O vacancy near the interface of an amorphous HfO$_2$ layer on a WS$_2$ monolayer, 3.2 Å into the amorphous HfO2 from interface 1, total charge 0, reaction: among the atoms of the O vacancy + H2, a step that breaks Hf-H and forms Hf-H by r2SCAN+rVV10 (remark: one path at one site in one model; a more direct path may be much lower; a doubtful saddle; no saddle lies above both ends; not checked against measurements) => energy of the transition state relative to the neutral site alone and H2 in the gas -0.42 eV